Simulation summary

At the hybrid DFT (HSE06) level, Mg₄CoCu₃ intermetallic [P4/mmm] shows a bulk modulus of 65 GPa.

At the DFT (r2SCAN) level, aluminum niobium oxide (Al₃NbO₇) [Pnma] (remark: doubtful: the cell is unstable against strain in DFT) shows a bulk modulus of 59 GPa.

At the DFT-PBEsol level, PdO₂F [C222₁] shows a bulk modulus of 76 GPa.

According to DFT-PBEsol, tantalum phosphide (TaP₂) [P6/mmm] has a bulk modulus of 166 GPa.

According to DFT-PBEsol, Hf₂OsIn intermetallic [P4/mmm] (constrained to the Hf₂FeIn lattice) has a bulk modulus of 178 GPa.

According to MACE-MPA-0 (machine-learned potential), Ge₆Se₅Te [C2/m] has a bulk modulus of 33 GPa.

According to DFT-PBEsol, Hf3Zr3PtNi [R3] has a bulk modulus of 135 GPa.

According to r2SCAN+D3(BJ), 1T-TiS2 [P-3m1] has a bulk modulus of 44 GPa. In the lab, TiS2 (P-3m1) shows a bulk modulus of 45.9 GPa.

According to DFT-PBEsol, Si3C2Sn [P3m1] has a bulk modulus of 125 GPa.

At the MACE-MPA-0 (machine-learned potential) level, HfAlGa₂ intermetallic [P4/mmm] shows a bulk modulus of 110 GPa.

At the MACE-MPA-0 (machine-learned potential) level, calcium cadmium oxide (Ca₂CdO₃) [Immm] (constrained to the Ca₂MgO₃ lattice) shows a bulk modulus of 162 GPa.

At the EAM (force field) level, Ti₃Ag₃Pd₂ intermetallic [R3̄m] shows a bulk modulus of 125 GPa.

At the MACE-MPA-0 (machine-learned potential) level, ordered Hf₁.₅Zr₀.₅As₂O [Amm2] shows a bulk modulus of 63 GPa.

According to DFT-PBEsol, CaMgPd2Si2 [P-3m1] has a bulk modulus of 87 GPa.

At the DFT (r2SCAN) level, barium hafnium tantalum oxide (Ba₂HfTaO₆) [P4/mmm] shows a bulk modulus of 185 GPa.

At the DFT-PBEsol level, magnesium molybdenum sulfide (MgMo₅S₈) [F4̄3m] shows a bulk modulus of 136 GPa.

According to PET-OMat-S (machine-learned potential), PdLi₆ intermetallic [R3̄m] has a bulk modulus of 23 GPa.

According to hybrid DFT (HSE06), AuAlSiSe4 [I-4] has a bulk modulus of 40 GPa.

According to DFT (r2SCAN), RbYBiH [R3m] (on the lattice of RbInBiH) has a bulk modulus of 28 GPa.

According to rVV10, C₁₇H₁₅NS₄ [P1] (remark: doubtful: the cell isn't fully relaxed) has a bulk modulus of 12 GPa.

At the DFT (r2SCAN) level, barium tantalum carbide (BaTa₄C₆) [P4/mmm] (constrained to the BaTa₄O₆ lattice) shows a bulk modulus of 281 GPa.

At the DFT (LDA) level, SnFe₃ intermetallic [Pm3̄m] shows a bulk modulus of 193 GPa.

At the SevenNet-0 (machine-learned potential) level, manganese chromium tin oxide (MnCr₂SnO₆) [R3] shows a bulk modulus of 168 GPa.

According to DFT (r2SCAN), potassium cobalt oxide (KCoO₂) [P6₃/mmc] has a bulk modulus of 148 GPa.

According to DFT (r2SCAN), CrNiCo₄Al₂ intermetallic [R3̄m] has a bulk modulus of 203 GPa.

According to PET-OMat-S (machine-learned potential), lanthanum iron mercury oxide (La₂FeHgO₆) [R3̄] has a bulk modulus of 100 GPa.

At the DFT (r2SCAN) level, La₃Ru₂Sn₃ intermetallic [C2/m] shows a bulk modulus of 69 GPa.

At the DFT (r2SCAN) level, KCdN3O6 [R3] shows a bulk modulus of 36 GPa.

According to rev-vdW-DF2, In₂TeS₄ [C2/m] has a bulk modulus of 20 GPa.

At the PET-OMat-S (machine-learned potential) level, manganese cobalt nickel boride (MnCoNi₂B₄) [Pm] shows a bulk modulus of 260 GPa.

At the vdW-DF2 level, IrGe [F-43m] shows a bulk modulus of 96 GPa.

At the MACE-MPA-0 (machine-learned potential) level, NpCuAsO [P4/nmm] shows a bulk modulus of 96 GPa.